Relaxed structures from a DFT study of Cd on Al's site at the Al core of the 90° Shockley partial in AlSb (F-43m)

They can include metastable forms and reference structures, such as a clean host or a free molecule. Learned potentials proposed many of the starting structures, and made any amorphous part.

The defect in the dipole's cell (Al287CdSb288, net moment 1 μB), relaxed in r2SCAN:
576
Lattice="21.3824 -21.4636 0.0156 23.9224 21.4636 -0.0279 0 0 17.4789" pbc="T T T"
Sb 22.253 -18.338 0.014
Al 24.754 -17.437 0.015
Sb 24.639 -14.76 0.011
Sb 17.074 -14.743 0.016
Al 19.603 -13.847 0.015
Al 27.129 -13.826 0.006
Sb 11.96 -11.17 0.028
Sb 19.565 -11.167 0.013
Sb 27.094 -11.161 0.005
Al 22.092 -10.279 0.009
Sb 22.127 -7.6 0.011
Sb 29.622 -7.619 0.003
Al 32.132 -6.755 0.024
Al 9.374 -6.666 0.025
Al 17.093 -6.685 0.004
Al 24.651 -6.703 0.007
Sb 32.192 -4.077 0.024
Sb 9.284 -3.987 0.026
Sb 24.782 -4.022 0.006
Al 4.146 -3.129 0.003
Al 19.803 -3.127 -0.003
Al 27.307 -3.115 -0.002
Sb 20.151 -0.462 0.009
Al 8.668 0.423 0.041
Al 1.23 0.453 0.023
Sb 23.031 3.124 -0.001
Sb 38.59 3.091 0.016
Al 25.567 4.037 0
Al 41.115 4.042 -0.006
Al 18.142 4.088 -0.001
Sb 18.208 6.742 0.006
Sb 25.69 6.712 0.003
Sb 33.33 6.653 0.038
Al 20.708 7.617 0.001
Al 28.226 7.601 0.009
Al 35.874 7.585 0.005
Sb 13.214 10.256 -0.015
Sb 20.726 10.283 0.006
Sb 28.266 10.281 0.004
Al 15.718 11.121 0.029
Al 23.228 11.185 -0.003
Al 30.8 11.178 0.02
Sb 23.182 13.86 -0.007
Sb 30.772 13.862 0.001
Al 18.181 14.672 -0.007
Al 25.692 14.756 -0.01
Sb 25.559 17.431 -0.025
Al 20.542 18.314 -0.017
Sb 3.779 -0.458 0.086
Al 33.305 3.951 0.092
Sb 15.69 13.78 0.076
Al 34.712 -3.278 0.217
Al 15.122 0.682 0.285
Sb 35.247 -0.667 0.736
Al 12.746 0.709 1.319
Sb 37.892 -0.664 1.935
Sb 13.355 -3.864 1.964
Sb 11.956 3.2 2.038
Al 13.266 -6.553 2.115
Al 15.961 -3.069 2.144
Sb 31.342 -0.501 2.131
Al 26.468 0.465 2.109
Al 7.085 4.063 2.136
Al 14.405 4.166 2.138
Al 9.48 7.628 2.123
Sb 18.491 -18.321 2.196
Al 21.006 -17.419 2.198
Sb 20.876 -14.746 2.196
Sb 28.374 -14.737 2.173
Al 15.757 -13.88 2.201
Al 23.39 -13.855 2.192
Sb 15.75 -11.178 2.195
Sb 23.346 -11.181 2.19
Sb 30.831 -11.183 2.17
Al 33.348 -10.36 2.183
Al 18.291 -10.273 2.199
Al 25.855 -10.281 2.191
Al 10.698 -10.217 2.215
Sb 33.336 -7.712 2.189
Sb 18.33 -7.584 2.207
Sb 25.882 -7.608 2.189
Sb 10.71 -7.504 2.21
Al 20.874 -6.701 2.197
Al 28.393 -6.724 2.184
Sb 5.443 -4.011 2.19
Sb 21.01 -4.02 2.204
Sb 28.493 -4.046 2.182
Al 38.256 -3.307 2.192
Al 31.002 -3.177 2.204
Al 7.967 -3.091 2.24
Al 23.553 -3.115 2.187
Sb 23.908 -0.447 2.169
Al 19.012 0.448 2.228
Al 5.103 0.454 2.245
Al 42.796 0.477 2.155
Sb 4.62 3.111 2.182
Sb 19.299 3.12 2.189
Sb 26.838 3.128 2.173
Al 37.186 3.901 2.198
Al 21.808 4.025 2.189
Al 29.417 4.001 2.182
Sb 37.136 6.62 2.183
Sb 21.927 6.7 2.188
Sb 29.507 6.689 2.187
Sb 14.455 6.806 2.181
Al 16.971 7.613 2.192
Al 24.439 7.61 2.187
Al 32.063 7.568 2.232
Sb 16.975 10.268 2.209
Sb 24.478 10.288 2.186
Sb 32.094 10.274 2.203
Al 19.472 11.161 2.192
Al 26.998 11.186 2.186
Sb 19.427 13.829 2.192
Sb 26.966 13.866 2.179
Al 21.918 14.74 2.181
Al 29.49 14.771 2.186
Sb 21.793 17.414 2.169
Al 24.281 18.327 2.164
Sb 23.933 21 2.172
Al 35.829 -6.86 2.302
Sb 16.505 -0.436 2.269
Sb 34.538 3.039 2.327
Sb 35.792 -4.208 2.429
Sb 7.702 -0.403 2.38
Al 33.789 0.459 2.66
Sb 12.713 -0.322 3.853
Al 38.905 0.459 4.237
Sb 14.496 -7.499 4.345
Cd 12.027 -3.066 4.3
Sb 27.589 -0.455 4.332
Sb 41.49 -0.46 4.277
Al 30.094 0.463 4.259
Sb 15.575 3.168 4.314
Al 41.11 4.033 4.344
Al 10.776 4.117 4.268
Sb 10.729 6.772 4.298
Al 20.543 18.335 4.347
Sb 22.263 -18.335 4.381
Al 24.764 -17.432 4.38
Sb 17.071 -14.753 4.378
Sb 24.634 -14.763 4.376
Al 19.601 -13.856 4.378
Al 27.134 -13.871 4.37
Sb 11.961 -11.177 4.391
Sb 19.567 -11.177 4.376
Sb 27.08 -11.204 4.371
Al 22.093 -10.287 4.374
Al 29.582 -10.329 4.358
Al 14.485 -10.21 4.367
Sb 29.574 -7.675 4.368
Sb 22.13 -7.609 4.373
Al 32.093 -6.894 4.375
Al 24.649 -6.706 4.371
Al 9.402 -6.577 4.396
Al 17.062 -6.648 4.386
Sb 32.089 -4.258 4.365
Sb 39.48 -4.103 4.406
Sb 17.153 -3.959 4.395
Sb 24.779 -4.03 4.366
Sb 9.312 -3.889 4.404
Al 4.134 -3.143 4.382
Al 19.745 -3.109 4.382
Al 27.298 -3.128 4.363
Sb 3.787 -0.468 4.373
Al 1.26 0.461 4.355
Al 15.206 0.512 4.404
Al 22.7 0.453 4.389
Sb 23.042 3.12 4.37
Sb 30.667 3.095 4.394
Sb 38.566 3.118 4.363
Sb 8.283 3.236 4.352
Al 18.081 4.031 4.367
Al 25.578 4.028 4.361
Sb 33.325 6.644 4.444
Sb 18.178 6.7 4.378
Sb 25.699 6.708 4.366
Al 13.222 7.646 4.367
Al 20.684 7.59 4.371
Al 28.234 7.603 4.367
Al 35.874 7.574 4.376
Sb 13.208 10.293 4.374
Sb 20.714 10.26 4.372
Sb 28.276 10.288 4.367
Al 15.729 11.109 4.404
Al 23.216 11.171 4.372
Al 30.81 11.198 4.379
Sb 15.71 13.757 4.447
Sb 23.174 13.847 4.366
Sb 30.803 13.891 4.367
Al 18.183 14.692 4.387
Al 25.682 14.745 4.363
Sb 25.55 17.42 4.352
Sb 20.14 -0.447 4.452
Al 33.292 3.938 4.511
Al 34.508 -3.304 4.607
Al 8.831 0.636 4.631
Sb 34.007 -0.682 5.144
Al 11.242 0.656 5.863
Sb 31.349 -0.671 6.312
Sb 30.833 -11.183 6.542
Sb 15.77 -11.147 6.545
Sb 21.023 -4.027 6.549
Al 30.955 -3.302 6.537
Sb 37.9 -0.509 6.473
Al 26.453 0.48 6.54
Al 42.779 0.463 6.465
Sb 11.936 3.182 6.456
Al 14.43 4.061 6.523
Sb 14.442 6.724 6.539
Al 9.488 7.622 6.498
Sb 26.956 13.848 6.548
Al 21.919 14.746 6.549
Al 29.479 14.745 6.549
Sb 21.797 17.425 6.536
Al 24.288 18.337 6.537
Sb 23.957 21.015 6.508
Sb 18.468 -18.332 6.559
Al 20.99 -17.432 6.564
Sb 20.865 -14.756 6.566
Sb 28.374 -14.731 6.566
Al 23.381 -13.867 6.563
Al 15.801 -13.834 6.561
Sb 23.335 -11.192 6.562
Al 18.309 -10.264 6.559
Al 25.844 -10.296 6.553
Al 33.341 -10.329 6.576
Al 10.697 -10.229 6.577
Sb 33.332 -7.679 6.585
Sb 18.346 -7.584 6.552
Sb 25.862 -7.626 6.557
Sb 10.708 -7.521 6.57
Al 28.374 -6.762 6.555
Al 35.838 -6.85 6.641
Al 20.887 -6.702 6.557
Al 13.267 -6.588 6.574
Sb 28.443 -4.097 6.555
Sb 5.415 -4.042 6.58
Sb 13.344 -3.909 6.614
Al 38.218 -3.191 6.568
Al 7.931 -3.121 6.569
Al 23.564 -3.121 6.552
Al 15.914 -3.045 6.622
Sb 7.434 -0.465 6.638
Sb 23.93 -0.456 6.562
Al 4.931 0.457 6.579
Al 18.804 0.451 6.612
Sb 4.617 3.128 6.551
Sb 19.273 3.108 6.556
Sb 26.82 3.141 6.555
Al 21.795 4.011 6.551
Al 29.381 4.032 6.554
Al 37.281 4.023 6.583
Al 7.094 4.07 6.568
Sb 21.92 6.69 6.555
Sb 29.494 6.711 6.561
Sb 37.194 6.707 6.558
Al 16.949 7.586 6.566
Al 24.437 7.596 6.552
Al 32.045 7.596 6.601
Sb 16.967 10.247 6.587
Sb 24.474 10.275 6.554
Sb 32.085 10.292 6.571
Al 19.469 11.137 6.559
Al 26.995 11.169 6.553
Sb 19.438 13.802 6.557
Sb 35.805 -4.197 6.719
Sb 16.183 -0.359 6.74
Sb 34.743 3.09 6.701
Al 35.471 0.504 7.023
Sb 11.144 -0.463 8.34
Al 11.819 -3.075 8.65
Al 39.152 0.45 8.605
Al 30.354 0.457 8.615
Al 10.759 4.113 8.649
Sb 22.256 -18.338 8.748
Sb 24.64 -14.76 8.746
Al 27.13 -13.826 8.737
Sb 19.564 -11.167 8.749
Sb 27.094 -11.161 8.739
Al 14.504 -10.271 8.746
Al 22.092 -10.279 8.747
Al 29.604 -10.286 8.727
Sb 14.546 -7.586 8.722
Sb 22.127 -7.6 8.747
Sb 29.621 -7.618 8.74
Al 17.094 -6.688 8.744
Al 24.651 -6.703 8.744
Sb 39.472 -4.129 8.726
Sb 17.243 -4.01 8.742
Sb 24.782 -4.023 8.742
Al 19.802 -3.127 8.746
Al 27.307 -3.115 8.735
Sb 20.154 -0.463 8.727
Sb 27.762 -0.454 8.661
Sb 41.656 -0.468 8.685
Al 22.683 0.458 8.72
Sb 8.319 3.118 8.728
Sb 23.031 3.123 8.739
Sb 30.699 3.114 8.712
Sb 15.644 3.264 8.74
Al 25.566 4.037 8.739
Al 41.116 4.043 8.73
Al 18.136 4.083 8.744
Sb 25.689 6.712 8.743
Sb 10.717 6.764 8.683
Al 13.223 7.609 8.723
Al 20.706 7.616 8.743
Al 28.225 7.6 8.749
Al 35.873 7.582 8.745
Sb 13.214 10.259 8.729
Sb 20.726 10.282 8.748
Sb 28.265 10.28 8.744
Al 23.228 11.185 8.739
Sb 23.183 13.861 8.736
Sb 30.769 13.859 8.742
Al 18.182 14.673 8.733
Al 25.693 14.757 8.735
Sb 25.561 17.434 8.73
Al 20.542 18.314 8.724
Al 24.757 -17.436 8.751
Sb 17.073 -14.743 8.751
Al 19.603 -13.848 8.753
Sb 11.96 -11.174 8.765
Al 32.132 -6.754 8.763
Al 9.373 -6.676 8.759
Sb 32.192 -4.077 8.762
Sb 9.277 -3.997 8.762
Al 4.149 -3.127 8.77
Sb 3.808 -0.452 8.811
Al 8.664 0.431 8.814
Al 1.248 0.455 8.753
Sb 38.59 3.091 8.754
Al 33.305 3.949 8.832
Sb 18.206 6.738 8.75
Sb 33.329 6.651 8.778
Al 15.719 11.122 8.771
Al 30.798 11.174 8.757
Sb 15.69 13.781 8.816
Al 34.712 -3.277 8.955
Al 15.101 0.672 9.043
Sb 35.246 -0.667 9.476
Al 12.743 0.666 10.149
Sb 37.892 -0.663 10.673
Sb 13.329 -3.903 10.788
Al 26.469 0.465 10.846
Sb 11.949 3.173 10.806
Sb 18.492 -18.321 10.932
Al 21.008 -17.419 10.935
Sb 20.877 -14.747 10.932
Sb 28.368 -14.726 10.909
Al 15.761 -13.891 10.941
Al 23.391 -13.856 10.929
Sb 15.756 -11.193 10.937
Sb 23.346 -11.182 10.927
Sb 30.828 -11.177 10.909
Al 33.346 -10.357 10.925
Al 18.295 -10.279 10.938
Al 25.855 -10.281 10.927
Sb 33.335 -7.71 10.929
Sb 18.336 -7.59 10.943
Sb 25.882 -7.608 10.926
Sb 10.71 -7.521 10.944
Al 20.879 -6.704 10.936
Al 28.393 -6.723 10.922
Al 13.269 -6.607 10.866
Sb 21.022 -4.023 10.943
Sb 28.494 -4.046 10.919
Al 38.254 -3.305 10.931
Al 31.003 -3.177 10.942
Al 15.974 -3.073 10.901
Al 23.562 -3.115 10.926
Sb 31.341 -0.501 10.871
Sb 23.909 -0.447 10.903
Al 42.801 0.478 10.888
Sb 4.611 3.112 10.92
Sb 19.302 3.117 10.93
Sb 26.84 3.128 10.912
Al 37.186 3.899 10.937
Al 21.81 4.026 10.929
Al 29.417 4.001 10.922
Al 7.069 4.077 10.881
Al 14.392 4.154 10.893
Sb 37.137 6.616 10.922
Sb 21.929 6.701 10.928
Sb 29.507 6.689 10.926
Sb 14.455 6.795 10.928
Al 9.475 7.636 10.864
Al 16.968 7.609 10.935
Al 24.441 7.613 10.928
Sb 24.482 10.291 10.927
Sb 32.093 10.272 10.943
Al 19.47 11.16 10.933
Al 27.004 11.192 10.927
Sb 19.427 13.828 10.932
Sb 26.976 13.874 10.922
Al 21.917 14.74 10.922
Al 29.503 14.782 10.928
Sb 21.791 17.414 10.912
Al 24.278 18.328 10.911
Sb 23.94 21.003 10.901
Al 10.698 -10.232 10.955
Al 35.828 -6.858 11.042
Sb 5.488 -3.999 10.951
Al 8.02 -3.056 10.984
Sb 16.548 -0.45 10.985
Al 19.042 0.442 10.954
Al 5.104 0.456 10.989
Al 32.063 7.566 10.972
Sb 16.974 10.264 10.951
Sb 34.538 3.037 11.066
Sb 35.79 -4.206 11.169
Sb 7.699 -0.38 11.151
Al 33.788 0.459 11.4
Sb 12.779 -0.41 12.672
Al 12.169 -3.009 13.01
Sb 41.494 -0.458 13.013
Al 30.092 0.463 12.999
Al 38.907 0.459 12.975
Al 10.74 4.12 13.009
Sb 10.723 6.776 13.035
Sb 22.258 -18.335 13.121
Al 24.759 -17.433 13.122
Sb 17.074 -14.758 13.119
Sb 24.632 -14.763 13.116
Al 19.604 -13.859 13.117
Al 27.13 -13.867 13.109
Sb 11.963 -11.185 13.132
Sb 19.57 -11.18 13.116
Sb 27.077 -11.201 13.11
Al 22.096 -10.289 13.114
Al 29.579 -10.325 13.098
Al 14.492 -10.233 13.109
Sb 29.573 -7.672 13.107
Sb 22.134 -7.611 13.113
Sb 14.512 -7.526 13.087
Al 32.092 -6.892 13.114
Al 17.075 -6.659 13.125
Al 24.653 -6.707 13.111
Al 9.456 -6.545 13.134
Sb 32.087 -4.257 13.104
Sb 39.476 -4.102 13.145
Sb 17.177 -3.97 13.134
Sb 24.785 -4.031 13.106
Sb 9.482 -3.813 13.138
Al 4.144 -3.137 13.123
Al 19.766 -3.109 13.121
Al 27.302 -3.128 13.102
Sb 3.775 -0.466 13.11
Sb 27.587 -0.455 13.072
Al 15.277 0.426 13.143
Al 1.252 0.461 13.092
Al 22.712 0.455 13.127
Sb 15.559 3.113 13.053
Sb 23.048 3.123 13.108
Sb 30.667 3.094 13.134
Sb 38.567 3.117 13.102
Sb 8.246 3.255 13.094
Al 18.061 4.008 13.105
Al 25.584 4.034 13.099
Al 41.113 4.029 13.084
Sb 18.172 6.682 13.116
Sb 25.707 6.716 13.105
Al 13.216 7.646 13.106
Al 20.678 7.582 13.111
Al 28.242 7.616 13.107
Al 35.875 7.567 13.116
Sb 13.207 10.293 13.114
Sb 20.712 10.254 13.111
Sb 28.293 10.306 13.107
Al 15.726 11.109 13.143
Al 23.215 11.169 13.111
Al 30.83 11.224 13.118
Sb 23.175 13.845 13.106
Sb 30.839 13.93 13.106
Al 18.181 14.692 13.126
Al 25.683 14.745 13.103
Sb 25.557 17.42 13.092
Al 20.537 18.336 13.086
Sb 20.157 -0.447 13.188
Sb 33.325 6.642 13.184
Sb 15.709 13.757 13.187
Al 34.507 -3.303 13.347
Al 33.292 3.937 13.251
Al 8.823 0.663 13.425
Sb 34.006 -0.682 13.885
Al 11.183 0.653 14.505
Sb 31.348 -0.671 15.052
Sb 37.902 -0.509 15.212
Al 42.776 0.462 15.206
Sb 11.919 3.164 15.172
Al 14.41 4.042 15.246
Al 9.48 7.626 15.231
Sb 23.953 21.014 15.247
Sb 18.467 -18.333 15.302
Al 20.99 -17.432 15.306
Sb 20.865 -14.757 15.307
Sb 28.365 -14.721 15.31
Al 23.382 -13.868 15.304
Al 15.804 -13.841 15.303
Sb 15.775 -11.155 15.289
Sb 23.335 -11.192 15.304
Sb 30.83 -11.179 15.281
Al 18.313 -10.267 15.299
Al 25.844 -10.297 15.295
Al 33.339 -10.328 15.314
Al 10.699 -10.234 15.316
Sb 33.33 -7.678 15.325
Sb 18.351 -7.587 15.296
Sb 25.863 -7.627 15.299
Sb 10.71 -7.523 15.315
Al 28.374 -6.762 15.297
Al 20.891 -6.704 15.297
Al 13.263 -6.599 15.29
Sb 28.443 -4.097 15.297
Sb 5.463 -4.032 15.298
Sb 21.035 -4.028 15.289
Sb 13.318 -3.893 15.266
Al 30.955 -3.302 15.278
Al 38.216 -3.191 15.307
Al 7.983 -3.075 15.306
Al 23.574 -3.12 15.292
Al 15.931 -3.043 15.341
Sb 23.929 -0.454 15.307
Al 4.892 0.446 15.336
Al 26.452 0.482 15.282
Sb 4.603 3.123 15.295
Sb 19.279 3.109 15.292
Sb 26.821 3.143 15.295
Al 21.8 4.013 15.288
Al 29.382 4.034 15.293
Al 37.282 4.022 15.323
Al 7.072 4.082 15.305
Sb 14.439 6.709 15.27
Sb 21.923 6.692 15.293
Sb 29.495 6.714 15.301
Sb 37.196 6.705 15.299
Al 16.944 7.579 15.3
Al 24.44 7.599 15.29
Al 32.046 7.599 15.34
Sb 16.965 10.241 15.324
Sb 24.479 10.278 15.292
Sb 32.087 10.295 15.311
Al 19.466 11.134 15.296
Al 27.001 11.175 15.292
Sb 19.436 13.799 15.295
Sb 26.965 13.855 15.285
Al 21.917 14.745 15.287
Al 29.49 14.756 15.286
Sb 21.792 17.423 15.272
Al 24.281 18.336 15.27
Al 35.837 -6.849 15.38
Sb 7.377 -0.452 15.38
Al 18.839 0.45 15.357
Sb 34.744 3.089 15.441
Sb 35.803 -4.197 15.459
Sb 16.233 -0.37 15.493
Al 35.472 0.503 15.762
Sb 11.152 -0.439 17.008
Al 39.152 0.449 17.346
Al 11.818 -3.041 17.357
Sb 27.762 -0.454 17.402
Sb 41.656 -0.468 17.427
Al 30.354 0.458 17.355
Al 10.745 4.114 17.354
Sb 10.715 6.765 17.414
Al 14.502 -10.258 17.477
Al 29.604 -10.288 17.469
Sb 14.539 -7.568 17.455
Sb 39.471 -4.13 17.464
Sb 17.245 -4.007 17.472
Al 22.682 0.459 17.469
Sb 8.312 3.112 17.453
Sb 30.699 3.115 17.451
Sb 15.652 3.273 17.463
Al 13.222 7.606 17.451
